compound	case	method	remark	reaction energy ΔE$_{r}$ of the pristine film with HCl, releasing H$_{2}$O, per O replaced by 2 Cl (negative if favourable) [eV]	Δ(E$_{vac}$ − E$_{VBM}$) relative to the bare film (bulk VBM, mean of the two faces) [eV]
isolated slab with 5 metal-atom layers built from bulk P42/nmc HfO$_{2}$ in the (101) orientation	both surfaces with 1 × (2 Cl in place of one O) per 45 Å² cell each, indexed to a 3.6 Å × 3.6 Å × 5.2 Å cell	one-shot HSE06 on r2SCAN+rVV10 orbitals and geometries	not checked against measurements; the bare film is only metastable	-2.043	1.02